First-principles data

gas-phase reaction In(dmap)3 + H2O → In(OH)(dmap)2 + Hdmap, dmap: 1-dimethylamino-2-propoxo by ωB97M-V//PBE0-D3(BJ) (remark: not checked against measurements; the saddle lies below the separated products; the reactants first form a complex; the barrier from the reactants' complex may be much higher) -> one-step activation enthalpy at 298 K relative to the separated reactants -18.2 kJ/mol, one-step Gibbs free energy barrier at 298 K and 1 bar relative to the separated reactants 32 kJ/mol, one-step Gibbs free energy barrier at 500 K and 1 bar relative to the separated reactants 66 kJ/mol, one-step Gibbs free energy barrier at 700 K and 1 bar relative to the separated reactants 99 kJ/mol
InAs:C (F-43m, [C] = 1.1×10²¹ cm⁻³, 6.25% of the As sublattice), regular array of uncharged dopant atoms, r2SCAN+rVV10-optimized cell of the undoped host, spin-orbit effects omitted by LAK on r2SCAN geometries (remark: not checked against measurements) -> VBM shift upon doping, with host-core alignment 0.066 eV, Bloch spectral weight of the VB edge 97 %, C character of the VBM 4.4 %, ΔE_C on doping (host-core aligned) -0.123 eV, spectral weight retained by the conduction band edge 96 %, C share of the CB edge 3.9 %
hcp Co in P63/mmc, Sb on Co's site by GGA-PBEsol -> m_loc (solute) -0.1 Bohr magnetons, defect-induced magnetic moment change ΔM -4.1 Bohr magnetons
bulk Ge (Fd-3m) containing Si_Ge defects at a site fraction of 1.85% (8.1×10²⁰ cm⁻³), neutral dopants in a periodic supercell, undoped r2SCAN lattice parameters, without SOC, CBM taken at L by TASK on r2SCAN geometries (remark: not checked against measurements) -> no. of free carriers per dopant (host conduction or valence band) 0.00
a-HfO2/ML-WSe2, added F atom (bonded to 1 Hf at 1.91 Å; 1.3 Å into the amorphous HfO2 from the interface) at an O dangling bond (backed by one Hf) with F in place of the O (charge 0; 1.3 Å into the amorphous HfO2 from the interface) in a stack by HSE06 on HSE06+D3(BJ) geometries (remark: one small model of the interface) -> ground-state IAO charge of F -0.49 e
uncovered AlN (10-10) crystal face, etch step HBr(g) → Br (on 1 Al) + H (on 1 N) (HBr splitting its H-Br bond, starting over Al and N), cell area 0.93 nm² by r2SCAN+rVV10 -> energy of the highest occupied state of the initial slab, referenced to vacuum -5.85 eV, E_LUMO (slab, before reaction, vs. vacuum) -2.73 eV, outward supercell dipole with surface-bound products minus that of the starting surface -0.30 e Å
pristine W(110), reaction Hf(NMe2)4 → Hf(NMe2)3* + NMe2* (Hf(NMe2)4 = tetrakis(dimethylamido)hafnium) at a full inhibitor layer of 1,3-diisopropylimidazol-2-ylidene (bound by IiPr → C9H15N2* + ½ H2; 1.3 per nm²), surface cell area 1.48 nm² by r2SCAN+rVV10 (remark: not checked against measurements; from a constrained structure, not a true saddle; the top may be a constrained point on the way into the layer) -> ΔE_TS (vs. separated reactants) -0.57 eV, surface reaction barrier starting from the adsorbed state 0.54 eV, transition-state energy difference between the inhibited and uninhibited surfaces (inhibited − uninhibited, each at its best site) 3.01 eV
bare Mo(110) surface, surface Mo atom (bonded to H and 10 Mo, and to Si of the adsorbate; level with the adsorbate-free surface's top heavy atom; one of 2 alike) beside the adsorbed product of the step SiH3(NiPr2) → SiH3* + NiPr2*, areal coverage of 0.89 per square nanometer by r2SCAN on r2SCAN+rVV10 geometries (remark: the product may have lower forms) -> Bader charge on Mo in the ground state 0.11 e, Bader charge on Mo in the core-hole state, including the charge of the hole -0.37 e
β-Si3N4(0001) with 6.0 NH2 and 6.0 NH per nm², reaction N-H* + ZrCp(NMe2)3 → N-Zr(C5H5)(NMe2)2* + HNMe2 (first ligand exchange), 1.50 nm² cell by HSE06-D3(BJ)//r2SCAN+rVV10 (remark: r2SCAN+rVV10 missed its lab check on barriers) -> barrier height referenced to the adsorbed state 1.10 eV, relative energy of the transition state (zero = separated reactants) 0.14 eV, energy barrier of the reverse surface reaction, from adsorbed products 0.31 eV
an extra Sb atom in fluorosilicate glass (SiOF) with 7% F, mean over cells' lowest sites by r²SCAN (remark: not checked against measurements; the glass is a bond-switching model) -> (3+/2+) thermodynamic transition level above the valence band edge 0.33 eV, (2+/+) thermodynamic transition level above the valence band edge 1.36 eV, (+/0) thermodynamic transition level above the valence band edge 2.83 eV, (0/-) thermodynamic transition level above the valence band edge 5.48 eV
RhAl in Pm-3m, C trapped at a vacancy of Rh, C next to 4 Al and 1 Rh by RPBE on rescaled r2SCAN geometries (remark: not checked against measurements) -> ZPE-uncorrected E_bind(C_i–vacancy) with attraction taken as positive 1.15 eV, zero-point-corrected vacancy binding energy E_bind of interstitial C (ZPE from r2SCAN, positive when binding is favorable) 1.16 eV
single gas-phase pair of neutral Ne and Si atoms, screened-to-unscreened ratio of the internuclear potential, for the lowest state found by scalar-relativistic r2SCAN (remark: not checked against measurements) -> screening function of the repulsive pair potential at 0.1 Å 0.520, screening function of the repulsive pair potential at 0.125 Å 0.456, screening function of the repulsive pair potential at 0.15 Å 0.405, screening function of the repulsive pair potential at 0.2 Å 0.323, screening function of the repulsive pair potential at 0.25 Å 0.256, screening function of the repulsive pair potential at 0.3 Å 0.204
substrate-free HfO2 film with a thickness of 6 cation layers, cut parallel to the (001) plane of the polar Pca21 crystal, polarization axis c, 1×2 in-plane supercell with 2 OH⁻ bound to the positively poled face and 2 H⁺ to the negatively poled face, 1 Zr replacing Hf per 52 Å² in the latter's outermost cation layer by PBEsol on r2SCAN+rVV10 geometries (remark: the same calculation in r2SCAN+rVV10 missed its lab check) -> segregation energy from the film's middle (negative if favorable) -0.113 eV per Zr
non-crystalline Ga2O3, Ga atom (neighbours O at 1.89, 1.92, 2.09 and 2.09 Å; nearest metal Ga at 3.05 Å; 1.76 Å from the defect) with the most spin in its sphere at an O vacancy holding one H (charge 0; as H on metal; the missing O was bonded to 3 Ga; nearest metals Ga at 1.8 Å, Ga at 1.8 Å, Ga at 2.5 Å, Ga at 3.1 Å and Ga at 3.4 Å) by HSE06 on r2SCAN geometries (remark: a learned potential made the glass; this form is never the stable one in HSE06) -> s-orbital spin population in the atom's PAW sphere 0.141 electrons, α minus β p-electron population in the atom's PAW sphere 0.096 electrons, d spin density integrated over the atom's PAW sphere 0.007 electrons
alpha-quartz SiO2, F-on-O substitution adjacent to an O-site vacancy, charge -1, atom: Si with 3 O at 1.68 to 1.75 Å, 1 F at 1.72 Å and 1 Si at 2.37 Å, 1.2 Å from the defect by PBEsol ΔSCF on r2SCAN geometries (remark: such values missed their lab check; the frozen core may make Si's shifts 10 to 20% too large) -> Si 2p core-electron binding energy shift (ΔCEBE) relative to the pristine lattice -1.92 eV
clean InP(110) with adsorbed Cl2, coverage 0.68 per nm², reacted: split into Cl (on In) and Cl (on P), 1 Cl-Cl bond opened by ωB97M-V//r2SCAN+rVV10 (remark: the same calculation in r2SCAN+rVV10 missed its lab check; other products may be lower) -> E_ads for reactive adsorption from the gas phase (negative if exothermic) -3.38 eV